Task: estimate the r2SCAN on r2SCAN+rVV10 geometries result for reacted Br2 (split into 2 × Br (on Ru)) on Ru(0001) surface with a monolayer of hydrogen adsorbed at fcc hollow sites (areal coverage of 0.99 per square nanometer) (remark: other products may be lower).
Answer: work function after adsorption 5.39 eV